Simulation summary

Al3P2As (space group I-4m2); Hartree-Fock (remark: without LO-TO splitting); maximum zone-center phonon frequency (no LO-TO splitting): 482 1/cm
LiLaTe2 (space group R-3m); DFT-PBEsol; frequency of the lowest Γ-point optical mode (negative values denote imaginary frequencies): 90.75 1/cm